{"compound": "YScCu", "space_group": "P4/nmm, #129", "method": "r2SCAN+D3(BJ)", "cell volume per atom [A^3/atom]": 22.2}
{"compound": "WMo2Mn", "space_group": "F-43m, #216", "method": "vdW-DF3-opt2", "cell volume per atom [A^3/atom]": 14.4}